DFT results

compound & space group & functional & formation energy from the elements [eV atom⁻¹] \\
\hline
rhombohedral Ti2P3 & R-3m, #166 & r²SCAN & -0.94 \\